{"compound": "non-crystalline SiCN hydrogenated to 39 at.% H (cell formula Si36N22C28H54)", "system": "reaction Si-C + HCl → Si-Cl + H-C of one molecule with one Si-C bond, one bond chosen for a low TS, 1.92 Å long, coordination 2 N + 2 C at the attacked Si and 1 H + 3 Si at the leaving C, angles to the bond at that C 93°, 102°, 146°", "method": "r²SCAN+rVV10", "remark": "this method missed its lab check on reaction energies; the glass is a bond-switching model", "Δ_rE relative to the infinitely separated molecule and glass, negative if exoergic [eV]": -1.08}
{"compound": "H-segregated Ru(0001)/TiN(001) coincidence interface", "system": "one impurity atom per 1.01 nm², near-coincidence match of 16:11 surface cells, in-plane rotation 4.3°, misfit accommodated by straining TiN 3.1% and -0.2%", "method": "r²SCAN", "remark": "this method missed its lab check; an idealized interface, with no sites tried inside the TiN", "change in ideal work of separation per segregant atom, Rice-Wang thermodynamic model, segregant on the TiN fracture surface (negative if embrittling) [eV]": 0.07, "areal change in work of separation caused by the solute (negative if embrittling), solute on the TiN fracture surface [J/m2]": 0.01}
{"compound": "amorphous In-Ga-Zn oxide (In:Ga:Zn = 2:3:1)", "system": "O atom (bonded to 3 In and 1 Zn; 2.97 Å from the defect) at an O vacancy holding two H (charge +2; as one H on metal and a hydroxyl; the missing O was bonded to 1 In and 2 Ga; nearest metals Ga at 2.0 Å, In at 2.0 Å, Ga at 2.5 Å, Zn at 3.5 Å and Ga at 3.5 Å)", "method": "r²SCAN", "remark": "not checked against measurements; a learned potential made the glass; without the cell's charged background, about 0.2 eV higher per unit of positive charge; with the core hole its sign may differ", "O 1s XPS binding energy shift (initial-state approximation) referenced to the mean of all O sites in the defect-free film [eV]": 0.65, "initial-state ΔBE(O 1s) vs. the same atom without the defect [eV]": 0.09}
{"compound": "uncovered (111) face of aluminum", "system": "Cl atom (in Cl3Hf; bonded to Hf; one of 3 alike) of the adsorbed product of the step HfCl4 → HfCl3* + Cl*, adsorbed at a surface density of 0.91 × 10¹⁴ per cm²", "method": "PBEsol ΔSCF on r²SCAN+rVV10 geometries", "remark": "not checked against measurements; the product may have lower forms", "Cl 2p3/2 binding energy shift relative to Cl bonded to Hf in gas-phase HfCl4 (work function of the adsorbate-free surface added) [eV]": -3.19}
{"compound": "Si2N2O (amorphous)", "system": "one Kr atom", "method": "rev-vdW-DF2 on r²SCAN+rVV10 geometries", "remark": "not checked against measurements; a learned potential made the glass; in some cells counted from a lower form of the glass", "median of E_TS − E_min for diffusion over 5 cells (TS: highest point of the easiest path through the glass, min: lowest-energy site) [eV]": 5.25}
{"compound": "a free-standing (0001) film of 3 cation layers cut from wurtzite (P63mc) GaN", "system": "2×2 cell, with 1 × (N³⁻ added on the positive face and N³⁻ taken off on the negative face) per 35 Å² cell", "method": "r²SCAN+rVV10", "remark": "not checked against measurements; unsure, as the film's gap is nearly or fully closed in r2SCAN+rVV10", "surface energy σ (mean of both faces) [J/m2]": 3.00, "total energy minus that of bulk wurtzite (B4, P63mc) [meV per cation]": 1094.5, "vacuum-level shift on going from the negatively to the positively polarised face [eV]": -0.69}
{"compound": "CoSi2", "space_group": "Fm-3m", "system": "Cr on Si's site", "method": "LAK + defect scattering theory", "remark": "not checked against measurements", "Δρ_0/c in the dilute limit [μΩ cm per at.%]": 13.8}
{"compound": "clean amorphous InGaZnO4 surface", "system": "surface O atom (bonded to Ga and In, and to Al of the adsorbate; 0.3 Å below the adsorbate-free surface's top heavy atom) beside intact adsorbed AlCl3, adsorbed at a surface density of 0.86 × 10¹⁴ per cm²", "method": "r²SCAN ΔSCF on r²SCAN+rVV10 geometries", "remark": "its lab check passed, but had no case like this; one small patch, and a learned potential made the glass", "O 1s BE (vs. E_vac of the adsorbate-free surface, one-point calibration to experiment) [eV]": 536.55, "E_B(O 1s) − E_B(substrate O 1s) [eV]": 0.52, "initial-state contribution to the O 1s core-level shift relative to the substrate peak [eV]": 0.01, "relaxation contribution to the O 1s chemical shift with respect to the substrate peak [eV]": 0.51}
{"compound": "wurtzite CdSe", "system": "Al in an interstitial position", "method": "HSE", "remark": "the guest may have taken a host atom's site; this charge state isn't settled", "shortest Al–Se separation, defect charge +3 [Å]": 2.39, "shortest Al–Se separation, defect charge +1 [Å]": 2.42}
{"compound": "cubic perovskite KTaO3", "method": "G0W0@PBEsol on r²SCAN+rVV10 geometries", "remark": "not checked against measurements", "theoretical band gap E_g [eV]": 3.80, "experiment": "band gap = 3.5 eV (perovskite, approximate)"}
{"compound": "w-Al0.83Sc0.17N:La with La at 12.5% of cation sites", "system": "zero stress, one Al34Sc8La6N48 special quasirandom structure (SQS), single-domain", "method": "DFT-LDA", "remark": "the same calculation in r2SCAN+rVV10 missed its lab check", "piezoelectric strain constant d33 [pm/V]": 18.3, "piezoelectric strain constant d31 [pm/V]": -7.6, "piezoelectric strain constant d15 [pm/V]": -7.2, "d33,f piezo coefficient of a clamped thin film (c-axis direction) [pm/V]": 10.19}
{"compound": "theta-Al2O3", "system": "N–vacancy complex (N_O–V_O), energetically preferred configuration in each charge state", "method": "r²SCAN", "remark": "not checked against measurements", "relaxation volume (charge state +1, electron reservoir at the VBM) [Å^3]": 3.3, "charge-state +1 relaxation volume, Fermi level pinned to the conduction band edge [Å^3]": 10.5, "sensitivity of the defect formation energy to biaxial tensile strain in the (001) plane, charge state +1, electron chemical potential at the VBM [meV/%]": 0, "dE_f/dε (uniaxial stress ∥ [100], tensile ε > 0, q = +1, E_F = E_VBM) [meV/%]": -3}
{"compound": "wurtzite AlN with Zn on 16.7% of the cation sites and Si on 16.7% of the cation sites", "system": "stress-free, one quasi-random Al32Zn8Si8N48 cell, uniform polarization reversal through the layered hexagonal structure", "method": "GGA-PBEsol", "remark": "the same calculation in r2SCAN+rVV10 missed its lab check; real films switch at far lower fields", "E_c (intrinsic, max. path slope, forward) [MV/cm]": 35.6, "backward intrinsic coercive field (maximum-slope estimate from the switching path) [MV/cm]": 35.6}
{"compound": "oxygen vacancy in 1:1:4 amorphous In-Ga-Zn oxide (In:Ga:Zn cation ratio)", "system": "number of atoms: 156, sample index: 5", "method": "DD-PBE0", "remark": "a learned potential made the glass; not checked against measurements; corrected for the glass's own relaxation", "defect level +2/0 below E_C (positive = below the CBM), with each charge state at its minimum-energy site [eV]": 0.26}
{"compound": "gas-phase reaction PH2(tBu) + H2O → PH2(OH) + isobutane", "method": "ωB97M-V//PBE0-D3(BJ)", "remark": "not checked against measurements; the barrier from the reactants' complex may be much higher", "one-step barrier height in enthalpy at 298 K with respect to the free reactants [kJ/mol]": 297.7, "ΔG‡ (298 K, 1 bar), one step, relative to separated reactants [kJ/mol]": 341, "ΔG‡ (500 K, 1 bar), one step, relative to separated reactants [kJ/mol]": 371, "ΔG‡ (700 K, 1 bar), one step, relative to separated reactants [kJ/mol]": 401}
{"compound": "dissociative electron capture by gaseous SnF2Cl2 to give SnFCl2⁻ and atomic fluorine", "method": "r²SCAN-D4//ωB97X-D3(BJ)", "remark": "not checked against measurements", "0 K thermochemical threshold energy [eV]": 0.55}